| Compound | Space group | System | Method | Remark | Result | experimental value |
|---|---|---|---|---|---|---|
| CsCl-type CuSc | - | - | r2SCAN+rVV10, for the best-conducting or the mean polarisation | above a zero of ε1 at 2.38 eV that is too damped to count | energy of the lowest plasmon for the best-conducting or the mean polarisation 13.07 eV | - |
| orthorhombic HfLu3As4 | Cmmm | - | r²SCAN | - | volume 22 Å³ per atom | - |
| orthorhombic Cd2CaS3 | Imm2 | - | r2SCAN+rVV10 | - | shear modulus 10 GPa; Young's modulus 28 GPa | - |
| tetragonal SnCdAg2Te4 | I-42m | (001) facet | r²SCAN | may be polar | surface energy 0.6 J/m² | - |
| tetragonal SnSrO3 | - | - | r²SCAN | - | density 6.38 g/cm³; energy above competing phases 7 meV/atom; cohesive energy 5.19 eV/atom | SnSrO3 (perovskite, Pnma): density = 6.434 g/cm³ (from unit-cell volume) |
| tetragonal AlUGe2 | P4/mmm | - | r²SCAN | - | net moment 0.0 μB per atom | - |
| tetragonal CdBeGe2As4 | I-4 | - | Boltzmann equation in r2SCAN | - | share of the lattice thermal conductivity that is tunnelling between modes at 300 K by the Boltzmann equation in r2SCAN 0.32 %; ratio of the best direction's lattice thermal conductivity to the worst's at 300 K by the Boltzmann equation in r2SCAN 1.26; lattice thermal conductivity in its worst direction at 300 K by the Boltzmann equation in r2SCAN 12.08 W/(m K); mean width of the phonons, as a share of their frequency, at 300 K by the Boltzmann equation in r2SCAN 0.57 %; mean lattice thermal conductivity at 300 K by the Boltzmann equation in r2SCAN 14.20 W/(m K); mean lattice thermal conductivity in r2SCAN at 300 K in grains of 20 nm 2.57 W/(m K) | - |
| α-As2Te3 | C2/m | temperature: 600, bands: hse06 | Boltzmann transport at a constant relaxation time (r2SCAN's bands fitted to HSE06's, with spin-orbit coupling) | - | Seebeck coefficient without doping at 600 K -195 μV/K | - |
| hexagonal CuAs | P6_3/mmc | - | linear response in r2SCAN | - | electron-phonon coupling λ 0.83 | - |
| tetragonal GeSiO4 | I-4 | - | Meep, on r2SCAN with the gap of HSE06 | - | wire-grid extinction ratio at 193 nm 0.1 dB; wire-grid transmittance at 193 nm 97 % | - |
| monoclinic Al2CaO4 | P2_1/c | temperature: 300 | HSE06 | - | share of the heat-carrying phonons' scattering that is by four-phonon collisions at 300 K by the Boltzmann equation in HSE06 16.0 %; free path beyond which half of the heat is carried at 300 K by the Boltzmann equation in HSE06 3.0 nm | - |
| triclinic Mg11Ba6F34 | P-1 | - | r²SCAN | - | shear modulus 38 GPa; Young's modulus 96 GPa | - |